Formula & Space group & Method & Result \\
\hline
RbLaMgTe$_{3}$ & Cmcm, No. 63 & r2SCAN+rVV10 & average atomic basin volume of rubidium from Bader analysis 30.4 Å^3; average atomic basin volume of lanthanum from Bader analysis 23.5 Å^3; average atomic basin volume of magnesium from Bader analysis 7.3 Å^3; average atomic basin volume of tellurium from Bader analysis 55.2 Å^3 \\
Cs$_{2}$SrMnCl$_{6}$ & Fm$\bar{3}$m, No. 225 & r2SCAN+U+rVV10 & average atomic basin volume of cesium from Bader analysis 38.9 Å^3; average atomic basin volume of strontium from Bader analysis 17.7 Å^3; average atomic basin volume of manganese from Bader analysis 11.0 Å^3; average atomic basin volume of chlorine from Bader analysis 33.0 Å^3 \\
C$_{2}$H$_{7}$NS & Cc, No. 9 & r2SCAN+rVV10 & average atomic basin volume of carbon from Bader analysis 8.7 Å^3; average atomic basin volume of hydrogen from Bader analysis 5.3 Å^3; average atomic basin volume of nitrogen from Bader analysis 13.9 Å^3; average atomic basin volume of sulfur from Bader analysis 32.4 Å^3 \\
Sr$_{3}$Pt$_{2}$O$_{6}$ & C2/c, No. 15 & DFT-r2SCAN & average atomic basin volume of strontium from Bader analysis 16.3 Å^3; average atomic basin volume of platinum from Bader analysis 16.0 Å^3; average atomic basin volume of oxygen from Bader analysis 13.0 Å^3 \\
Ag$_{2}$TeS$_{3}$ & Cmc2$_{1}$, No. 36 & r2SCAN+rVV10 & average atomic basin volume of silver from Bader analysis 21.9 Å^3; average atomic basin volume of tellurium from Bader analysis 27.3 Å^3; average atomic basin volume of sulfur from Bader analysis 26.6 Å^3 \\
ZnGaAl$_{3}$ & P2$_{1}$/m, No. 11 & DFT-r2SCAN & average atomic basin volume of zinc from Bader analysis 18.0 Å^3; average atomic basin volume of gallium from Bader analysis 20.1 Å^3; average atomic basin volume of aluminum from Bader analysis 14.6 Å^3 \\
La$_{5}$Sn$_{2}$Te$_{2}$ & Cmce, No. 64 & r2SCAN+rVV10 & average atomic basin volume of lanthanum from Bader analysis 26.5 Å^3; average atomic basin volume of tin from Bader analysis 38.0 Å^3; average atomic basin volume of tellurium from Bader analysis 43.0 Å^3 \\
Ca$_{3}$PbBr$_{8}$ & P6$_{3}$mc, No. 186 & r2SCAN+rVV10 & average atomic basin volume of calcium from Bader analysis 13.7 Å^3; average atomic basin volume of lead from Bader analysis 25.2 Å^3; average atomic basin volume of bromine from Bader analysis 42.0 Å^3 \\
CsAcGeS$_{4}$ & P2$_{1}$/m, No. 11 & r2SCAN+rVV10 & average atomic basin volume of cesium from Bader analysis 38.6 Å^3; average atomic basin volume of actinium from Bader analysis 24.4 Å^3; average atomic basin volume of germanium from Bader analysis 12.3 Å^3; average atomic basin volume of sulfur from Bader analysis 32.7 Å^3 \\
Na3Np3PuS8 & R-3m & DFT-r2SCAN & average atomic basin volume of sodium from Bader analysis 9.7 Å^3; average atomic basin volume of neptunium from Bader analysis 20.7 Å^3; average atomic basin volume of plutonium from Bader analysis 19.5 Å^3; average atomic basin volume of sulfur from Bader analysis 33.3 Å^3 \\
M'-yttrium tantalate & P2/c, No. 13 & DFT-r2SCAN & average atomic basin volume of yttrium from Bader analysis 11.9 Å^3; average atomic basin volume of tantalum from Bader analysis 9.4 Å^3; average atomic basin volume of oxygen from Bader analysis 13.1 Å^3 \\
V$_{5}$Mn$_{4}$Pd & P4/mmm, No. 123 & DFT-r2SCAN & average atomic basin volume of vanadium from Bader analysis 11.5 Å^3; average atomic basin volume of manganese from Bader analysis 14.8 Å^3; average atomic basin volume of palladium from Bader analysis 19.2 Å^3 \\